DFT results

Formula & Symmetry & Theory & Mean electron mass [m_e] \\
\hline
SbO(AsO4) & P21/c & r2SCAN+rVV10 & 0.37 \\